transition-state theory on rev-vdW-DF2//r2SCAN+rVV10 (no better than guessing on published processes) run on bare Cu(111) versus amorphous InGaZnO4 with 6.9 OH per nm², initial uptake of HfCl4 after the inhibitor (dimethylamino)trimethylsilane (100 Pa; a full layer wherever it stays), precursor at 10 Pa (remark: this method missed its lab check on sticking probabilities; first steps on ideal surfaces, not a film's selectivity; one patch of a glass that a learned potential made; the limits are for a further step that takes 1 s or no time; the slab has a lower form; this approach missed its lab check on selectivity) finished: lower limit of log10 of the uptake-rate ratio Cu(111)/InGaZnO4 at 150 °C = 12.8, lower limit of log10 of the uptake-rate ratio Cu(111)/InGaZnO4 at 250 °C = 8.4, lower limit of log10 of the uptake-rate ratio Cu(111)/InGaZnO4 at 350 °C = 5.5, upper limit of log10(R_Cu(111)/R_InGaZnO4) for uptake at 150 °C = 26.4, upper limit of log10(R_Cu(111)/R_InGaZnO4) for uptake at 250 °C = 22.5, upper limit of log10(R_Cu(111)/R_InGaZnO4) for uptake at 350 °C = 19.7